| crystal | space group | method | result |
|---|---|---|---|
| intermetallic La3Ni7Zn2 | R-3m | DFT-r2SCAN | g(E_F) 0.58 per eV per atom |
| Hf3CrNi12 | P4/mmm | DFT-r2SCAN | spontaneous magnetization 0.16 T; Fermi-level spin polarization 89 % |
| ordered Mg0.4Cd0.2Zn0.4Se | Imm2 | r2SCAN+rVV10 | effective electron mass in the a direction 0.16 m0; b-axis electron effective mass 0.18 m0; electron m* (∥ c) 0.18 m0 |
| BaCo(PO4)2 | C2/m | r2SCAN+U | O 2p orbital occupancy per atom 5.0; occupied O 2p band center relative to the valence band maximum -2.89 eV |
| intermetallic SrRhSn4 | Cmcm | DFT-r2SCAN | Sr 4d partial density of states at the Fermi level per eV per Sr atom 0.23; Rh 4d partial density of states at the Fermi level per eV per Rh atom 0.44; Sn 5s partial density of states at the Fermi level per eV per Sn atom 0.080; Sn 5p partial density of states at the Fermi level per eV per Sn atom 0.34 |
| intermetallic Mg3Au2Bi | P4/mmm | DFT-r2SCAN | interband imaginary permittivity ε″ at 3 eV 5.5; interband imaginary permittivity ε″ at 5 eV 3.4 |
| CrPd2Pt8 | C2/m | DFT-r2SCAN | cell volume per atom 15 Å³ per atom |
| scandium silver carbide Sc3Ag2C | Cmmm | DFT-r2SCAN | spontaneous magnetization 0.11 T; Fermi-level spin polarization -17 % |
| thallium thorium bromide TlThBr5 | Immm | r2SCAN+rVV10 | ΔE_hull 141 meV atom⁻¹; cohesive energy per atom 3.86 eV atom⁻¹; density 4.33 g cm⁻³; SOC-corrected formation energy -1.531 eV atom⁻¹ |
| barium copper manganese telluride BaCuMnTe3 | Cmcm | r2SCAN+rVV10 | average Bader volume of Ba 27.1 Å³; average Bader volume of Cu 15.1 Å³; average Bader volume of Mn 13.7 Å³; average Bader volume of Te 36.9 Å³ |
| rubidium lanthanum plutonium oxide Rb2La2PuO6 | C2/m | r2SCAN+U | E_VBM − E_VBM(opposite spin) 1.16 eV; opposite-spin conduction band edge above the CBM 1.00 eV |
| rhodium iridium silicide RhIr3Si2 | Pmc21 | DFT-r2SCAN | calculated E_g^SOC 0.00 eV |